First-principles data

Cu (copper) (Fm-3m, #225), Si substituting for Cu at the unstable stacking fault for 1/6[11-2] slip on (111); r²SCAN; Bader charge of Si (on the site nearest the fault plane): 0.10 e; distance from Si to its nearest atom (on the site nearest the fault plane): 2.454 Å; Bader charge of Si (far from the fault): 0.10 e; distance from Si to its nearest atom (far from the fault): 2.521 Å; relaxation volume (far from the fault): 0.7 Å³
Si0.5Ge0.5(100)-(2×1) surface, each dimer atom capped by one H, etch step (*Ge)(*GeH)(*Si)SiH + HF(g) + HF(g) → (*Ge)(*GeH)(*Si)SiF + HF(g) + H2(g) (HF replacing H, with a second HF as the proton's relay), at a site where one Si atom starts bonded to H at 1.49, Si at 2.36, Ge at 2.40, Ge at 2.45 Å, 1.22 nm² cell; HSE06-D3(BJ)//r2SCAN+rVV10 (remark: not checked against measurements; one random arrangement of the alloy); co-adsorption energy of both molecules before reaction (negative if bound): -0.48 eV; reaction energy (from the separated reactants to the separated products): -0.86 eV; reaction energy (from the separated reactants to the adsorbed products, before desorption): -1.25 eV; desorption energy of both gaseous products: 0.39 eV
gas-phase dissociative ionization e⁻ + RhMeCl2 → RhMeCl + Cl⁺ + 2 e⁻; CCSD(T)//ωB97X-D3(BJ) (remark: not checked against measurements; a ground state's spin is unsure); thermochemical threshold energy at 0 K: 15.92 eV
fragmentation CHNH2(a) → NH2(a) + CH(a) on (210)-oriented TiSi with silicon termination (axis convention b < c < a); optB88-vdW//rev-vdW-DF2 (remark: not checked against measurements); reaction energy (each species adsorbed separately): -0.18 eV
ZrRhP (Pnma, #62), r2SCAN structure, axes b < a < c; PBEsol + Boltzmann transport with a constant mean free path (remark: not checked against measurements); transverse orbital magnetoresistance Δρ/ρ (averaged over three axes, with field times mean free path at 100 T nm): 5.8 %; transverse orbital magnetoresistance Δρ/ρ (averaged over three axes, with field times mean free path at 1000 T nm): 240 %; longitudinal orbital magnetoresistance Δρ/ρ (averaged over three axes, with field times mean free path at 100 T nm): 1.1 %; longitudinal orbital magnetoresistance Δρ/ρ (averaged over three axes, with field times mean free path at 1000 T nm): 16 %
SiHCl3 adsorbed on F-terminated Si(100)-(2×1) with one F per dimer atom, coverage 0.85 per nm², intact; HSE06-D3//r2SCAN+rVV10 (remark: not checked against measurements; at best metastable, as a reacted form is lower in r2SCAN+rVV10); adsorption energy (negative if bound): -0.34 eV
atomic hydrogen occupying a subsurface interstice of the stepped Ru(10-15) facet, 1.0 H atoms/nm², most stable site up to 2.15 Å deep; rev-vdW-DF2; largest displacement of a host atom: 0.09 Å; strain energy of the host lattice: 0.13 eV
gadolinium-doped tetragonal ZrO2 (space group P42/nmc) with Gd on 6.25% of its cation sites and compensating vacancies on 1.56% of its O sites, clamped to the polar phase's (111) plane at +1% biaxial strain, in its own lowest orientation, one quasi-random Zr30Gd2O63 cell; r²SCAN (remark: not checked against measurements; the tetragonal cell has distorted in this method); shortest edge of the pseudocubic cell: 5.130 Å; middle edge of the pseudocubic cell: 5.137 Å; longest edge of the pseudocubic cell: 5.247 Å
TaNi2Te2 (Pnma, #62), r2SCAN structure, axes b < a < c; LAK + Boltzmann transport with a constant mean free path (remark: the same calculation in r2SCAN missed its lab check; without dispersion, so weakly bound layers or chains may lie too far apart; the mean Hall coefficient's sign depends on the scattering that is assumed; so anisotropic that a polycrystal's value can lie far from the mean; numerically unsure, as it hardly conducts in one direction); ordinary weak-field Hall coefficient at 295 K (negative if electron-like) (field along a): 8.23 ×10⁻¹⁰ m³/C; ordinary weak-field Hall coefficient at 295 K (negative if electron-like) (field along b): -18.6 ×10⁻¹⁰ m³/C; ordinary weak-field Hall coefficient at 295 K (negative if electron-like) (field along c): 6.08 ×10⁻¹⁰ m³/C; ordinary weak-field Hall coefficient at 295 K (negative if electron-like) (averaged over directions): -1.42 ×10⁻¹⁰ m³/C
A15 Nb3Pt (Pm-3n), r2SCAN structure; HSE06 (remark: the lattice has imaginary phonons at 295 K in one or more functionals); product ρλ of resistivity and mean free path (constant mean free path): 14.7 ×10⁻¹⁶ Ω m²
polar orthorhombic (Pca21) Hf0.5Zr0.5O2 with Gd on 6.25% of the cation sites and F on 3.12% of the anion sites, stress-free, one quasi-random Hf15Zr15Gd2O62F2 cell, lowest unconstrained path found for polarization reversal in 32 formula units; r²SCAN (remark: not checked against measurements); switching barrier: 51.0 meV per formula unit
amorphous mixed oxide of indium, gallium and zinc in the atomic proportions 1:3:6, O atom (bonded to 1 In, 1 Ga and 1 Zn; 3.21 Å from the defect) at an O vacancy holding one H (charge +1; as H on metal; the missing O was bonded to 1 In, 2 Ga and 1 Zn; nearest metals Ga at 1.8 Å, Zn at 1.9 Å, In at 2.6 Å, Ga at 2.9 Å and Ga at 3.3 Å); LAK on r2SCAN geometries (remark: such values missed their lab check; a learned potential made the glass; includes a lasting rearrangement of the glass); quadrupole coupling C_Q of ¹⁷O: 5.70 MHz
vacancy-compensated Sr-doped Pca2₁ ZrO2, Sr on 6.25% of cation sites and vacancies on 3.12% of O sites, (111) film at 0% biaxial strain, one quasi-random Zr30Sr2O62 cell, single domain, axis 1 the long one and 3 along the polarization as counted from fluorite; LDA (remark: not checked against measurements); piezoelectric constant e33: -1.72 C/m²; piezoelectric constant e31: -0.68 C/m²; piezoelectric constant e32: -1.95 C/m²; piezoelectric constant e15: -0.14 C/m²; piezoelectric constant e24: 0.64 C/m²
MeSO3H adsorbed on dried amorphous SiO2, with strained, exposed Si and 1.4 free OH per nm², coverage 0.69 per nm², reacted: split into CH3SO3 (on Si) and H (on O), 1 O-H bond opened; ωB97M-V//r2SCAN+rVV10 (remark: the same calculation in r2SCAN+rVV10 missed its lab check; one small patch, and a learned potential made the glass; the surface is metastable, as it has a lower form; other products may be lower); reactive adsorption energy from the gas (negative if exothermic): -3.05 eV
epitaxial Nb strained to the in-plane lattice of Ir(100); rev-vdW-DF2 (remark: the same calculation in r2SCAN+rVV10 missed its lab check on wetting); energy per atom to add monolayer 1 from the unstrained bulk metal (negative if it wets): -0.53 eV; energy per atom to add monolayer 2 from the unstrained bulk metal: -0.13 eV; energy per atom to add monolayer 3 from the unstrained bulk metal: 0.20 eV; change in surface energy from the first monolayer, against the bulk metal: -1.15 J/m²; energy per atom to bury the first monolayer under the substrate's top layer: -0.78 eV
gas-phase fragmentation of TeHF⁺ to F⁺ and neutral TeH; ωB97M-V//ωB97X-D3(BJ) (remark: not checked against measurements); dissociation energy at 0 K: 11.63 eV
surface-bound HCHO on silicon-terminated Mo3Si(110); detailed balance with unit sticking on rev-vdW-DF2 (remark: this method missed its lab check on binding energies); log10 of the desorption rate constant in s⁻¹ (200 °C): 4.1; log10 of the desorption rate constant in s⁻¹ (300 °C): 6.3; log10 of the desorption rate constant in s⁻¹ (400 °C): 7.9
gas-phase ion-pair formation e⁻ + HfCp2F → HfCp2⁺ + F⁻ + e⁻; PBE0-D3(BJ)//ωB97X-D3(BJ) (remark: not checked against measurements); thermochemical threshold energy at 0 K: 8.74 eV
single hydrogen atom at an oxygen vacancy site in amorphous In-Ga-Zn oxide, cation ratio In:Ga:Zn = 5:1:3, charge +1, with H bonded to Ga at 1.65 Å, Zn at 1.74 Å, and 2.56 Å from the nearest O; r²SCAN (remark: a learned potential made the glass; this method's wavenumbers just missed their lab check); highest harmonic wavenumber of H: 1719 cm-1; Bader charge of H: -0.48 e
the gas-phase dissociative electron attachment e⁻ + NiCl2(OMe2) → NiCl(OMe2) + Cl⁻; B2GP-PLYP-D3(BJ)//ωB97X-D3(BJ) (remark: not checked against measurements); thermochemical threshold energy at 0 K: -0.68 eV
gas-phase dissociative electron attachment e⁻ + IrH(chd) → IrH⁻ + chd, chd: 1,3-cyclohexadiene; PBE0-D3(BJ)//ωB97X-D3(BJ) (remark: not checked against measurements); thermochemical threshold energy at 0 K: 1.91 eV
pristine surface of amorphous InGaZnO4, Cl atom (bonded to Al, and to Zn of the surface) of intact adsorbed AlMe2Cl, coverage 0.86 per nm²; r2SCAN on r2SCAN+rVV10 geometries (remark: one small patch, and a learned potential made the glass; at best metastable, as a reacted form is lower); Bader charge of Cl (ground state): -0.73 e; Bader charge of Cl (with the core hole, counting its charge): -0.01 e; adsorbate's gain of Bader electrons with the core hole (which overstates the charge transfer): 0.21
unmodified tungsten (110), ordered monolayer of the sulfonic acid C12H26O3S (R-SO3H → RSO3* + ½ H2, R = dodecyl), 3.54 molecules per nm², 1 per cell; optB88-vdW on rev-vdW-DF2 geometries (remark: not checked against measurements); reaction energy per molecule (from the uncoated surface and the gas, negative if favourable): -3.76 eV
nitrogen incorporated in place of oxygen in an amorphous oxide of In, Ga and Zn in the atomic ratio 3:2:1, at an O site originally bonded to Ga at 1.88 Å, Ga at 1.89 Å, In at 2.25 Å, In at 2.29 Å; r²SCAN (remark: a learned potential made the glass; not checked against measurements, and a related check on crystals missed; the RPA puts such levels lower in energy; one site in one model); transition level below conduction band (+1/-1): 0.62 eV